Calculated properties

scandium gallium aluminum oxide (Sc2GaAlO6) in P-6m2, no. 187, -0.75% [1-100] uniaxial strain
functional: DFT (r2SCAN)
average transverse strain: 0.246 %

InPb2VO6 in Amm2
functional: DFT (PBEsol)
effective mass of electrons: 1.22 m_0

palladium gold tin antimonide (PdAuSn4Sb4) in C222, no. 21
functional: DFT (PBE)
formation energy: -0.04 eV/atom

lanthanum cobalt nickel boride (LaCoNi2B) in Imma, no. 74
functional: DFT (PBE)
formation energy: -0.37 eV/atom